C₆H₈MnN₈O₄ in #58 / r2SCAN+rVV10 (remark: elastically unstable) / elastic stiffness C11 78.7 GPa / elastic stiffness C12 6.6 GPa / elastic stiffness C13 3.6 GPa / elastic stiffness C22 39.3 GPa / elastic stiffness C23 22.1 GPa / elastic stiffness C33 15.1 GPa
Tm(SeO3)Cl in Pnma / DFT-r2SCAN / Se-site Vzz -36.0 ×10²¹ V/m² / quadrupole asymmetry parameter for selenium 0.17 / Cl-site Vzz 5.74 ×10²¹ V/m² / quadrupole asymmetry parameter for chlorine 0.30 / modulus of the chlorine nuclear quadrupole coupling e²Qq/h 11.3 MHz / maximum chlorine nuclear quadrupole resonance (NQR) frequency 5.76 MHz
C14H15N3O4S in P-1 / DFT-HSE06 / calculated band gap 2.79 eV
ordered Na₀.₇₅Li₀.₂₅At in #65 / r2SCAN+rVV10 / Li-site Vzz 0.00 ×10²¹ V/m²
Rb₃KMg₂H₈ (rubidium potassium magnesium hydride) in #164 / DFT-r2SCAN / CBM effective mass 0.65 m_0
C21H15NS2 in P-1 / r2SCAN+rVV10 / E above hull 193 meV/atom / cohesive energy 5.29 eV/atom / mass per unit volume 1.42 g/cm^3
Rb₃WH₇ (rubidium tungsten hydride) in #42 / DFT-HSE06 / calculated lowest direct bandgap 2.73 eV
intermetallic Rh₂Pt₅ in #12 / r2SCAN+SOC / anisotropy constant K 3.82 MJ/m³ / anisotropy energy E_ani 1.2 meV per magnetic atom / magnetic anisotropy field HK 22 T / magnetic hardness parameter √(K/(μ₀M_s²)) 5.10 / theoretical (BH)_max 37 kJ/m³ / spin magnetization 0.43 T
CuMnSn₂Te₅ (copper manganese tin telluride) in #36 / r2SCAN+rVV10 / worst-axis ρ0λ 55.4 ×10⁻¹⁶ Ω m² / transport spin polarisation 39 %
LiNiUS3 in P21/m / DFT-r2SCAN / formation energy -1.36 eV/atom
intermetallic Mg₂InSn₂ in #127 / DFT-r2SCAN (remark: metallic, and in good metals electrons carry most of the heat) / Pugh's ratio B/G 4.34 / speed of longitudinal sound waves 3.36 km s⁻¹ / transverse elastic wave velocity vt 1.41 km s⁻¹ / vm 1.60 km s⁻¹ / θD 163 K / minimal lattice thermal conductivity (k_min) 0.40 W m-1 K-1
LiFeGaF6 in P42nm / r2SCAN+U / avg. Bader charge (Li) 0.93 e / avg. Bader charge (Fe) 1.62 e / avg. Bader charge (Ga) 2.21 e / avg. Bader charge (F) -0.79 e
Bi2AsS2 in C2/m / r2SCAN+rVV10 shifted to the HSE06 gap / calculated optical absorption onset relative to Eg 0.17 eV / lowest photon energy with direct absorption coefficient α_dir ≥ 10 μm⁻¹ 1.58 eV / optical absorption coefficient for vertical transitions at a wavelength of 589 nm 16 per μm / theoretical maximum power conversion efficiency of a 0.5 μm thick solar cell from direct absorption 19.3 %
SrDy2O4 in Pnma / DFT-r2SCAN / Pugh's ratio B/G 1.77 / speed of longitudinal sound waves 5.26 km s⁻¹ / transverse elastic wave velocity vt 2.99 km s⁻¹ / vm 3.32 km s⁻¹ / θD 405 K / minimal lattice thermal conductivity (k_min) 1.0 W m-1 K-1
TaNbC (tantalum niobium carbide) in #62 / DFT-r2SCAN / Bader volume averaged over Ta sites 15.9 Å3 / Bader volume averaged over Nb sites 14.6 Å3 / Bader volume averaged over C sites 11.3 Å3
beta-AgAlO₂ / DFT-r2SCAN / Bader volume averaged over Ag sites 18.5 Å3 / Bader volume averaged over Al sites 3.5 Å3 / Bader volume averaged over O sites 14.5 Å3